Q: What does r²SCAN give for NbPd₂ [#139]?
A: The lattice constant a is 3.365 angstrom, the unit cell dimension c is 8.425 angstrom, the ρ is 10.64 g/cm^3, the mean distance to the closest neighbouring atom is 2.749 angstrom and the smallest interatomic separation is 2.749 angstrom.

Q: What does PBEsol give for La₃Pt₂Si₄ [#12]?
A: The formation energy is -1.1 eV atom⁻¹.

Task: estimate the PET-OMAD-S (machine-learned potential) result for Al₄As₅In₄Sb₃ [#8].
Answer: polycrystalline shear modulus in the Voigt-Reuss-Hill approximation 25.54 GPa, polycrystalline Young's modulus (Hill) 66.01 GPa, Poisson's ratio ν_H in the Hill approximation 0.292 and empirically estimated Vickers hardness 3.856 GPa

Task: estimate the r²SCAN result for molybdenum-site tantalum (site 3 of 3) in B₂Mo₅P [#140] (x_Ta = 5%).
Answer: lattice constant a 5.982 angstrom, unit cell dimension c 11.11 angstrom, mean dopant-site bond length (CN = 9) 2.605 angstrom and relative change in mean atomic volume 0.477 %

Q: What does r²SCAN give for the Al₅IrNi₂Rh₂(110) surface [#123] (film 4.2 angstroms in thickness)?
A: The surface energy per unit area is 2.0 J/m².

Q: What does r²SCAN give for HfAu2Zn [Fm-3m]?
A: The formation energy is -0.5 eV atom⁻¹.

Q: What does r²SCAN give for the (10-11) surface of SrAg2Te2 [P-3m1] (10.6 Å film)?
A: The electron affinity is 3.0 eV.

Q: What does r²SCAN give for the Ca₃In₄Mg(110) surface [#123] (film 7.9 angstroms in thickness)?
A: The mean distance to the closest neighbouring atom is 3.205 angstrom and the smallest interatomic separation is 3.031 angstrom.

Q: What does PET-OMAD-S (machine-learned potential) give for the C₂La₆N(010) surface [#12] (film 7.3 angstroms in thickness)?
A: The surface energy per unit area is 0.7 J/m².

Q: What does HSE06 give for CsAg3Te2 [C2/m]?
A: The polycrystalline shear modulus in the Voigt-Reuss-Hill approximation is 4.77 GPa, the polycrystalline Young's modulus (Hill) is 12.06 GPa, the Poisson's ratio ν_H in the Hill approximation is 0.264, the longitudinal sound velocity v_l (polycrystalline) is 1.766 km s⁻¹, the transverse elastic wave velocity in the polycrystal is 1.000 km s⁻¹ and the θ_D from elastic constants is 95.77 K.

Task: estimate the TPSS result for oxygen-site selenium (site 7 of 9) in O₃SiSr [#2] (substituted fraction x = 1/18).
Answer: calculated largest gap near E_F 4.438 eV and calculated energy gap between occupied and unoccupied states 4.438 eV

Q: What does AM05 give for a neutral vacant bromine site in a sheet of Br₂FY (periodic cell with 36 atoms) (remark: doubtful)?
A: The electron affinity is 3.4 eV.

Task: estimate the BEEF-vdW result for the (001) surface of In3Te [Pnma] (9.7 Å film) (remark: doubtful).
Answer: electronic DOS in a window of about ±0.2 eV centered on the Fermi energy 0.405 states/eV per atom

Q: What does LDA give for a neutral vacant germanium site (site 4 of 11) in Ge₁₅Sn [#38] (periodic cell with 32 atoms)?
A: The calculated energy gap between occupied and unoccupied states is 0.000 eV.

Q: What does PBEsol give for gallium-site silicon in As₂GaIn [#166] (substituted fraction x = 1/7)?
A: The electronic DOS in a window of about ±0.4 eV centered on the Fermi energy is 0.481 states/eV per atom.

Task: estimate the HISS result for a two-dimensional crystal of CdH₃I₃S [#1] (1-layer).
Answer: calculated minimum direct band gap 4.288 eV and hole effective mass (harmonic mean over directions) 1.166 mₑ

Task: estimate the r²SCAN result for the (100) surface of TiPtNiZn [I-4m2] (3.8 Å film).
Answer: mean distance to the closest neighbouring atom 2.494 angstrom, film thickness measured between the outermost atomic centers 2.378 angstrom and smallest interatomic separation 2.418 angstrom

Q: What does vdW-DF-cx give for the MgSn₄Te₅(112̄0) surface [#166] (film 6.6 angstroms in thickness)?
A: The WF is 4.5 eV.

Q: What does r2SCAN+rVV10 give for cobalt-site gallium in fluorite-type CoSi₂ [#225] (substituted fraction x = 1/8)?
A: The substitution energy E_sub is 2.3 eV.

Q: What does PBEsol give for neutral antisite magnesium on the zinc sublattice (site 4 of 4) in Cd₂MgTe₇Zn₄ [#160] (vs. pure elements, 42 atoms/cell)?
A: The E_form is -0.9 eV.

Task: estimate the GAM result for the beta-O₂Sb(001) surface (film 6.5 angstroms in thickness).
Answer: surface energy per unit area 0.8 J/m²

Q: What does mBEEF give for neutral interstitial oxygen in Al₂InMgSr [#44] (periodic cell with 25 atoms)?
A: The electronic DOS in a window of about ±0.4 eV centered on the Fermi energy is 0.261 states/eV per atom.

Q: What does HSE06 give for the Cu₄Pt(110) surface [#139] (film 7.7 angstroms in thickness) (remark: doubtful: it includes the strain energy of another functional's geometry)?
A: The surface energy per unit area is 1.6 J/m².

Task: estimate the LDA result for the (110) surface of ZnSnBi2 [I-42d] (9.1 Å film).
Answer: ionization potential 4.5 eV

Q: What does PBEsol give for Al₂Cu₃Te₆ [#146]?
A: The volume is 27 Å³ per atom.

Task: estimate the LDA result for Ag5In4 [P-1].
Answer: electronic DOS in a window of about ±0.2 eV centered on the Fermi energy 0.324 states/eV per atom

Task: estimate the MS0 result for oxygen-site phosphorus (next to 2 Pt and 1 Ti) in O₄PtTi [#109] (substituted fraction x = 1/24).
Answer: M_tot per cell 0.998 Bohr magnetons and largest local magnetic moment (spin contribution) 0.345 Bohr magnetons

Task: estimate the PET-OMat-S (machine-learned potential) result for titanium-site tungsten in Co₇Ge₆Ti₄ [#229] (substituted fraction x = 1/8).
Answer: substitution energy E_sub 2.3 eV

Task: estimate the HSE06 result for Cs₂F₄Fe [#139].
Answer: calculated electronic band gap 3.5 eV

Task: estimate the PBEsol+DMFT result for a neutral S vacancy (next to 3 Ni and 1 S) in Ni3CuS8 [R-3] (24-atom cell).
Answer: max. long-lived d moment (PM state) 0.307 Bohr magnetons and instantaneous d-shell moment (maximum over sites) 1.125 Bohr magnetons

Q: What does r²SCAN give for As₂Ba₈Hg₃P₆Zn [#1] (remark: doubtful: it includes the strain energy of another functional's geometry)?
A: The formation energy is -1.0 eV atom⁻¹.

Q: What does PBEsol give for Co₄FePt [#191]?
A: The electronic DOS in a window of about ±0.2 eV centered on the Fermi energy is 0.812 states/eV per atom, the spin polarisation of the electronic states near the Fermi level is -66.29 %, the polycrystalline shear modulus in the Voigt-Reuss-Hill approximation is 90.04 GPa, the polycrystalline Young's modulus (Hill) is 239.3 GPa, the C11 is 412.4 GPa and the C12 is 169.1 GPa.